Simulation summary

Task: estimate the harmonic transition-state theory on rev-vdW-DF2 result for RuH(PF2)2(PF3)2* → RuH(PF2)2(PF3)* + PF3* on Ru(0001) (remark: this method missed its lab check on barriers; the barrier may be far too high, as the path may not begin at the reactant's lowest pose; the path may not begin at the reactant's pose).
Answer: log10 of the reverse reaction rate per site in s⁻¹ at unit coverages and 300 °C 3.8

Task: estimate the harmonic transition-state theory on RPBE//rev-vdW-DF2 result for the reaction Mo(Cp)* → Mo* + (Cp)* on Mo(110) precovered with 10.7 O per nm² (periodic surface cell of 1.12 square nanometres) (remark: the layer rearranges into a higher form than its reference, and a lower one may exist; the layer has a lower arrangement that the search missed; the saddle has no imaginary mode on a rigid slab; DFT didn't follow the whole path).
Answer: log10 of the reverse reaction rate per site in s⁻¹ at unit coverages and 300 °C -3.1

Q: What does harmonic transition-state theory on RPBE//rev-vdW-DF2 give for the Langmuir–Hinshelwood step Si2H6* + I* → SiH3SiH2* + HI* on the Si-terminated (10-11) plane of hexagonal-phase MoSi2 (remark: a bond is so stretched that an adsorbate may be little more than its pieces; the surface itself rearranges)?
A: The log10 of the reverse reaction rate per site in s⁻¹ at unit coverages and 300 °C is 5.7.